Simulation summary

Formula & Symmetry & System & Functional & Remark & Result \\
\hline
BiIn2SbTe6 & Cm & substitutional Se impurity at the Te site (site 6 of 6), substitution level 1/18 & rVV10 & - & a-axis lattice constant 7.619 angstrom; lattice parameter b 4.389 angstrom; c-axis length 20.18 angstrom; average distance from the dopant site to its 3 nearest neighbors 2.776 angstrom; relative change in mean atomic volume -1.050 % \\
LaFeCN & P4/nmm & (100) surface, 9.0 Å film & BLYP & - & workfunction 2.23 eV \\
BaMg2PtAu & I4mm & neutral C interstitial, 25-atom cell, from the pure elements & mBEEF & doubtful: it includes the strain energy of another functional's geometry & formation enthalpy 1.77 eV \\
Mn2CoGa & F-43m & substitutional Ti impurity at the Co site, substitution level 1/8 & r²SCAN+rVV10 & doubtful & substitutional energy 0.21 eV \\
RbAuCdS2 & Pcca & (001) surface, 10.4 Å film & r²SCAN & - & electron affinity χ 2.88 eV \\
BaPd2S4 & P21/m & I substituting for S (next to 1 S), 1 in 16 & GAM & - & theoretical largest spacing between adjacent energy levels near the Fermi level 0.313 eV; theoretical HOMO-LUMO gap 0.000 eV \\
Zr5Cu3 & P4/mmm & neutral Zr vacancy (site 3 of 3), 32-atom supercell & r²SCAN & - & N(E) within ~0.4 eV of EF 0.956 states/eV per atom \\
Au5Cu7 & C2/m & neutral Cu vacancy (site 3 of 4), 36-atom supercell & r²SCAN & - & average outward displacement of the defect's nearest neighbors -0.017 angstrom; largest displacement of a host atom 0.124 angstrom \\
Hf3NbAl2C2 & P3m1 & neutral Hf vacancy (site 3 of 3), vs. pure elements, 32 atoms/cell & HSE & doubtful: it includes the strain energy of another functional's geometry & formation enthalpy 6.38 eV \\
InGeGaTe3 (11-20) & P3m1 & 6.3 Å slab & r²SCAN & doubtful: it includes the strain energy of another functional's geometry & surface formation energy 0.29 J m⁻² \\
Sc6IrTe2 & P31m & substitutional Se impurity at the Te site, substitution level 1/12 & vdW-DF3-opt2 & doubtful: it includes the strain energy of another functional's geometry & substitutional energy -0.46 eV \\
V4MoCr3 & Pmmm & substitutional Mn impurity at the Cr site (14-fold site), substitution level 1/12 & r²SCAN & - & N(E) within ~0.4 eV of EF 0.905 states/eV per atom \\
MgHf2Ir3 (101) & P4/mmm & 9.0 Å slab & r²SCAN & - & surface formation energy 2.42 J m⁻² \\
Zr2Co3Si4 & P21/c & substitutional Nb impurity at the Zr site, substitution level 1/8 & GGA-PBEsol & - & N(E) within ~0.4 eV of EF 0.545 states/eV per atom \\
RuAl2 & Fddd & Cd substituting for Ru, 1 in 8 & MN15-L & - & theoretical HOMO-LUMO gap 0.000 eV \\
MgCdS2 & Pmmn & Se substituting for S (next to 4 Cd and 2 Mg), 1 in 16 & HSE & - & theoretical largest spacing between adjacent energy levels near the Fermi level 2.092 eV; theoretical HOMO-LUMO gap 2.092 eV \\
Cu9Zn2Ge & P4/mmm & neutral Cu vacancy (site 3 of 4), vs. pure elements, 48 atoms/cell & MACE-MPA-0 (machine-learned potential) & - & formation enthalpy 0.97 eV \\
L12 CrPt3 & Pm-3m & Bi substituting for Pt, 1 in 24 & r²SCAN & doubtful & substitutional energy 1.02 eV \\
Ti2CoCu & Fm-3m & - & EAM (force field) & - & Voigt–Reuss–Hill shear modulus 33.17 GPa; E_Hill 91.25 GPa; elastic tensor component C11 129.5 GPa; elastic tensor component C12 118.6 GPa; elastic tensor component C44 86.24 GPa; isotropic Poisson ratio (VRH) 0.376 \\
In2ScAg3 & P4/mmm & - & r²SCAN & - & average volume per atom 20.3 Å³/atom \\
RhAg2F8 (100) & C2/m & 14.5 Å slab & r²SCAN & - & theoretical electronic band gap 0.00 eV \\
Sc5Al3 & C2/m & - & HISS & - & N(E) within ~0.4 eV of EF 0.579 states/eV per atom \\
Ba2CoReO6 & Fm-3m & substitutional Nb impurity at the Re site, substitution level 1/4 & r²SCAN & not the ground state & net spin magnetisation per cell 10 μB; maximum spin magnetic moment on a single atom 2.592 μB \\
Cs2K2OsO4 & C2/m & (010) surface, 12.8 Å film & GGA-PBEsol & - & ionization potential (IP) 2.35 eV \\
Pb3SeTe2 (010) & Pmmn & 9.5 Å slab & HSE & - & ionization potential (IP) 4.79 eV \\
SrPdBi2O6 & R3 & substitutional Te impurity at the Bi site (site 2 of 2), substitution level 1/8 & r²SCAN & - & net spin magnetisation per cell 1 μB; maximum spin magnetic moment on a single atom 0.666 μB \\
NbIr & Pmma & substitutional Zr impurity at the Nb site (site 1 of 2), substitution level 1/12 & r²SCAN & - & a-axis lattice constant 13.77 angstrom; lattice parameter b 2.875 angstrom; c-axis length 4.853 angstrom; average distance from the dopant site to its 12 nearest neighbors 2.860 angstrom; relative change in mean atomic volume 0.902 % \\
BiSb5Se9 & P31m & - & N12 & doubtful: it includes the strain energy of another functional's geometry & ΔE_mix vs. P-3m1 Bi2Se3 and P-3m1 Sb2Se3 -0.797 meV/atom \\
MgZrZn2 (110) & Fm-3m & 16.1 Å slab & HSE & - & workfunction 4.29 eV \\
Hf2ZrSnS8 & C2/m & - & PET-MAD-S 1.6+D3(BJ) (machine-learned potential) & - & formation energy per atom -1.56 eV atom⁻¹ \\
MgCd5Hg2Te8 & Pm & neutral Te vacancy (site 5 of 8), vs. pure elements, 32 atoms/cell & DFT-LDA & - & formation enthalpy 0.87 eV \\
Ba2CuO3 (100) & Immm & 7.5 Å slab & MACE-MPA-0 (machine-learned potential) & - & surface formation energy 0.88 J m⁻² \\